{"compound": "La3Se4Y", "space_group": "Cmmm", "method": "r2SCAN+rVV10", "permittivity at 633 nm (ε1)": -2.1, "permittivity at 633 nm (ε2)": 2.8}
{"compound": "Y2SnN", "space_group": "R-3m", "method": "DFT-r2SCAN", "quadrupole coupling size (N) [MHz]": 0.050, "highest NQR line (N) [MHz]": 0.038}
{"compound": "B4CaRh4", "space_group": "P42/n", "method": "DFT-r2SCAN", "field gradient Vzz (Ca) [×10²¹ V/m²]": 3.25, "field gradient's asymmetry (Ca)": 0.00, "quadrupole coupling size (Ca) [MHz]": 3.20, "highest NQR line (Ca) [MHz]": 0.687, "field gradient Vzz (Rh) [×10²¹ V/m²]": 5.10, "field gradient's asymmetry (Rh)": 0.57}
{"compound": "Tl2MgSnS4", "space_group": "I-42m", "method": "r2SCAN+rVV10", "volume [Å³/atom]": 24.9}